Formula	Space group	Case	Functional	Remark	Highest zone-center phonon [cm-1]
Pd3Au	I4/mmm	-1.5% biaxial strain in the (100) plane	HSE06 hybrid DFT	without LO-TO splitting	194